Ca3Zn2O5 (Cmc2_1) by r²SCAN => mass per unit volume 4.21 g/cm^3, formation energy ΔE_cp relative to the most competing phases 23 meV per atom, cohesion energy 4.90 eV/atom
MnCoIr2 (P4/mmm) by r²SCAN => mass per unit volume 15.72 g/cm^3, formation energy ΔE_cp relative to the most competing phases 62 meV per atom, cohesion energy 5.73 eV/atom, DOS at E_F 0.65 per eV per atom